DFT results

| Formula | Symmetry | Method | Result |
|---|---|---|---|
| Ta8ZnAl | P4/mmm | r²SCAN | ρ 14.80 g cm⁻³; energy above the lowest-energy combination of other phases 64 meV atom⁻¹; cohesive energy of the solid 6.89 eV per atom; density of states at the Fermi level 0.73 per eV per atom |
| DyRu2Si2 | I4/mmm, #139 | r²SCAN | ρ 8.49 g cm⁻³; energy above the lowest-energy combination of other phases -171 meV atom⁻¹; density of states at the Fermi level 0.42 per eV per atom |
| ErOs | Pm-3m | PBEsol | ρ 16.08 g cm⁻³; energy above the lowest-energy combination of other phases 242 meV atom⁻¹; density of states at the Fermi level 1.20 per eV per atom |
| Ta4Ni2O | Fd-3m, #227 | r²SCAN | ρ 14.81 g cm⁻³; energy above the lowest-energy combination of other phases 64 meV atom⁻¹; cohesive energy of the solid 7.04 eV per atom; density of states at the Fermi level 0.24 per eV per atom |
| Ti9Zn3Ga2C4 | P-6m2, #187 | r²SCAN | ρ 5.36 g cm⁻³; energy above the lowest-energy combination of other phases 86 meV atom⁻¹; cohesive energy of the solid 5.23 eV per atom; density of states at the Fermi level 0.44 per eV per atom |
| Nb9Zn3Ga2C4 | P-6m2 | r²SCAN | ρ 7.57 g cm⁻³; energy above the lowest-energy combination of other phases 99 meV atom⁻¹; cohesive energy of the solid 5.91 eV per atom; density of states at the Fermi level 0.38 per eV per atom |
| SrCuAlSi2S7 | P3_1, #144 | r²SCAN | ρ 2.90 g cm⁻³; energy above the lowest-energy combination of other phases 67 meV atom⁻¹; cohesive energy of the solid 4.35 eV per atom |
| CoNi | Pmma, #51 | PBEsol | ρ 9.38 g cm⁻³; energy above the lowest-energy combination of other phases 12 meV atom⁻¹; density of states at the Fermi level 0.98 per eV per atom |